Calculated properties

bare Mo(110) slab, reaction GaMe3 → GaMe2* + Me* (GaMe3 = trimethylgallium), supercell area 1.12 nm², p_gas = 10 Pa by transition-state theory on r²SCAN+rVV10 (remark: this method missed its lab check on sticking probabilities; a lower, reacted state exists; an upper limit; no saddle was found) → log10 of the reaction probability per impingement at T = 250 °C 0.0